Q: What does DFT-r2SCAN give for Mo5 Nb6 Ta1 in Cmmm, no. 65?
A: The closest Nb–Mo contact distance is 2.76 Å and the closest Ta–Nb contact distance is 2.82 Å.

Task: estimate the DFT-r2SCAN result for CsMgAlF6 in Imma.
Answer: closest Al–F contact distance 1.79 Å, closest Mg–F contact distance 1.95 Å and closest Cs–F contact distance 3.01 Å

Task: estimate the DFT-r2SCAN result for CaMn2Al9 in P6/mmm.
Answer: closest Mn–Al contact distance 2.51 Å and dNN(Ca–Ca) 3.04 Å

Q: What does r²SCAN+rVV10 give for C13H8AuN3S2 in C2?
A: The closest C–H contact distance is 1.08 Å, the closest C–N contact distance is 1.17 Å, the dNN(C–C) is 1.38 Å, the closest C–S contact distance is 1.61 Å and the closest Au–C contact distance is 2.01 Å.

Q: What does DFT-r2SCAN give for Cl1 F2 Y1 in Cmcm, no. 63?
A: The closest Y–F contact distance is 2.32 Å and the closest Y–Cl contact distance is 2.81 Å.

Q: What does DFT-r2SCAN give for Fe2 Sc2 Ta1 in Cmmm, no. 65?
A: The closest Ta–Fe contact distance is 2.60 Å and the closest Sc–Fe contact distance is 2.71 Å.

Task: estimate the r²SCAN+rVV10 result for Ag1 Gd1 Ra1 Te3 in Cmcm, no. 63.
Answer: closest Ag–Te contact distance 2.80 Å, closest Gd–Te contact distance 3.10 Å and closest Ra–Te contact distance 3.54 Å

Q: What does DFT-r2SCAN give for Rh7 Y3 Zn2 in R-3m, no. 166?
A: The closest Rh–Zn contact distance is 2.55 Å, the dNN(Rh–Rh) is 2.60 Å, the closest Y–Rh contact distance is 3.03 Å and the closest Y–Zn contact distance is 3.09 Å.

Q: What does DFT-r2SCAN give for GdTmCu2O4 in P-3m1?
A: The closest Cu–O contact distance is 1.81 Å, the closest Tm–O contact distance is 2.26 Å and the closest Gd–O contact distance is 2.30 Å.

Task: estimate the r²SCAN+U result for Cr2 Mn1 O8 Pt1 in Cmmm, no. 65.
Answer: closest Mn–O contact distance 1.88 Å, closest Cr–O contact distance 1.91 Å and closest Pt–O contact distance 1.94 Å

Q: What does DFT-r2SCAN give for B2 Ca1 O4 in P6_3, no. 173?
A: The closest B–O contact distance is 1.40 Å and the closest Ca–O contact distance is 2.27 Å.

Q: What does DFT-r2SCAN give for Al1 Ca3 N3 in Cmce, no. 64?
A: The closest Al–N contact distance is 1.91 Å and the closest Ca–N contact distance is 2.42 Å.

Q: What does DFT-r2SCAN give for B12 U1 in Fm-3m, no. 225?
A: The dNN(B–B) is 1.69 Å and the closest U–B contact distance is 2.77 Å.

Task: estimate the DFT-r2SCAN result for Ge5 La8 Se1 in I-4, no. 82.
Answer: closest La–Ge contact distance 3.05 Å and closest La–Se contact distance 3.10 Å

Task: estimate the DFT-r2SCAN result for Y12Co6Te in Im-3.
Answer: dNN(Co–Co) 2.16 Å, closest Y–Co contact distance 2.67 Å and closest Y–Te contact distance 3.54 Å

Q: What does DFT-r2SCAN give for Ir2 La6 Rh1 Ru1 in R3, no. 146?
A: The closest La–Ru contact distance is 2.83 Å, the closest La–Ir contact distance is 2.88 Å and the closest La–Rh contact distance is 2.90 Å.

Q: What does DFT-r2SCAN give for LaY2Rh3 in P-3m1?
A: The closest Y–Rh contact distance is 2.92 Å and the closest La–Rh contact distance is 3.01 Å.

Q: What does DFT-r2SCAN give for Ag1 Al1 Y1 Zn1 in F-43m, no. 216?
A: The closest Ag–Al contact distance is 2.90 Å, the closest Y–Ag contact distance is 2.90 Å and the closest Y–Zn contact distance is 2.90 Å.

Task: estimate the r²SCAN+U+rVV10 result for C2H6FeO6 in P2_1/c, no. 14.
Answer: closest H–O contact distance 0.98 Å, closest H–C contact distance 1.10 Å, closest C–O contact distance 1.25 Å and closest Fe–O contact distance 2.07 Å

Q: What does DFT-r2SCAN give for Ba4 Gd1 O12 Tc3 in C2/m, no. 12?
A: The closest Tc–O contact distance is 1.90 Å, the closest Gd–O contact distance is 2.24 Å and the closest Ba–O contact distance is 2.71 Å.

Task: estimate the DFT-r2SCAN result for Y13Co2 in P-1.
Answer: closest Y–Co contact distance 2.64 Å and dNN(Y–Y) 3.57 Å

Q: What does DFT-r2SCAN give for Ba1 Ni1 P2 Ti1 in I-4m2, no. 119?
A: The closest Ni–P contact distance is 2.37 Å, the closest Ti–P contact distance is 2.37 Å and the closest Ba–P contact distance is 3.39 Å.

Task: estimate the r²SCAN+rVV10 result for Ce1 Pb1 Rb2 Se4 in P2/m, no. 10.
Answer: closest Ce–Se contact distance 2.83 Å, closest Pb–Se contact distance 3.06 Å and closest Rb–Se contact distance 3.36 Å

Q: What does r²SCAN+rVV10 give for As2 Hg1 K2 Rb2 in R-3m, no. 166?
A: The closest Hg–As contact distance is 2.49 Å, the closest K–As contact distance is 3.24 Å and the closest Rb–As contact distance is 3.55 Å.